First-principles data

GaScAl3N5 (P1, triclinic)
functional: DFT (LDA)
effective mass of electrons: 0.71 mₑ

Rh2CuAl5 (Pm, monoclinic)
functional: DFT-PBEsol
Debye temperature from elastic constants: 486.2 K